{"formula": "orthorhombic TiTaW2Co12", "sg": "Amm2", "case": "biaxially strained by +0.75% in the (001) plane", "xc": "DFT-PBEsol", "density of states within about 0.4 eV of the Fermi level [states/eV per atom]": 0.986, "energy relative to the unstrained cell [meV/atom]": 2.201, "mean in-plane stress, positive in tension [GPa]": 4.253}
{"formula": "hexagonal ZrMn6Al3As3", "sg": "P-6m2", "xc": "DFT-PBEsol", "density of states within about 0.4 eV of the Fermi level [states/eV per atom]": 0.661, "spin polarisation near the Fermi level [%]": 13.66, "largest spin moment on one atom [μB]": 1.990}
{"formula": "Zr4GeSb7", "sg": "Pm", "xc": "DFT (r2SCAN)", "density of states within about 0.4 eV of the Fermi level [states/eV per atom]": 0.267}
{"formula": "trigonal Ta3Nb3V2N8", "sg": "P3m1", "case": "ε = -3% along [11-20], all other strain components zero", "xc": "DFT (r2SCAN)", "density of states within about 0.4 eV of the Fermi level [states/eV per atom]": 0.093, "energy relative to the unstrained cell [meV/atom]": 20.01, "uniaxial stress, positive in tension [GPa]": -21.15}
{"formula": "orthorhombic CoWP", "sg": "Pnma", "case": "[100], [010] shear strain component = +1.5%", "xc": "r²SCAN+rVV10", "remark": "doubtful: the average over energy may be far from the value at the Fermi level itself, and can even change the other way", "density of states within about 0.4 eV of the Fermi level [states/eV per atom]": 0.583}
{"formula": "monoclinic CoNiCuAl3", "sg": "Pm", "xc": "WC", "density of states within about 0.4 eV of the Fermi level [states/eV per atom]": 0.421, "spin polarisation near the Fermi level [%]": -5.10, "largest spin moment on one atom [μB]": 0.424}
{"formula": "tetragonal HfV3O8", "sg": "P-4m2", "xc": "SCAN", "density of states within about 0.4 eV of the Fermi level [states/eV per atom]": 0.365, "spin polarisation near the Fermi level [%]": 99.95, "largest spin moment on one atom [μB]": 1.111}
{"formula": "TaTi2C2Si", "sg": "P-6m2", "case": "+0.8% uniaxial strain along [11-20]", "xc": "DFT (r2SCAN)", "density of states within about 0.4 eV of the Fermi level [states/eV per atom]": 0.351, "energy relative to the unstrained cell [meV/atom]": 0.527, "uniaxial stress, positive in tension [GPa]": 1.977}
{"formula": "orthorhombic Y2Ru2GeSi", "sg": "Pmn2_1", "xc": "LAK", "density of states within about 0.4 eV of the Fermi level [states/eV per atom]": 0.614}
{"formula": "hexagonal Ta2NbP3", "sg": "P-62m", "xc": "DFT (r2SCAN)", "density of states within about 0.4 eV of the Fermi level [states/eV per atom]": 0.180}
{"formula": "Ti2CoAl3", "sg": "Pmm2", "xc": "DFT (LDA)", "density of states within about 0.4 eV of the Fermi level [states/eV per atom]": 0.822, "largest spin moment on one atom [μB]": 0.000}
{"formula": "orthorhombic RuCo2PdSi8", "sg": "Pmmm", "case": "at a pressure of 8 GPa", "xc": "DFT-PBEsol", "density of states within about 0.4 eV of the Fermi level [states/eV per atom]": 0.294}
{"formula": "tetragonal Hf2TaSiO8", "sg": "P-4m2", "case": "at a pressure of 1.5 GPa", "xc": "DFT (r2SCAN)", "density of states within about 0.4 eV of the Fermi level [states/eV per atom]": 0.211}
{"formula": "monoclinic TaNb3W4Mo4", "sg": "Cm", "case": "+1.5% uniaxial deformation along [100]", "xc": "DFT-PBE", "remark": "doubtful: the k-mesh, or the interpolation on it, may be too coarse", "density of states within about 0.4 eV of the Fermi level [states/eV per atom]": 0.575}
{"formula": "tetragonal Ta2NbWCo12", "sg": "I4/mmm", "xc": "DFT-PBEsol", "density of states within about 0.4 eV of the Fermi level [states/eV per atom]": 0.975}
{"formula": "tetragonal CdPbS2", "sg": "P4/mmm", "xc": "WC", "density of states within about 0.4 eV of the Fermi level [states/eV per atom]": 0.301}